Calculated properties

Within GGA-PBEsol, the ordered Ga₀.₇₅Al₀.₂₅P₀.₅As₀.₅ (010) surface (space group Cm, no. 8) (film 3.9 angstroms in thickness) is found to have a γ_surf of 0.64 J/m2.

A neutral vacancy on the Hf sublattice (V_Hf) in SrHfRu₂Si₂ (space group P4mm, no. 99) (24-atom host supercell) was studied in GGA-PBEsol, where its density of states within about 0.4 eV of the Fermi energy equals 0.605 states/eV per atom.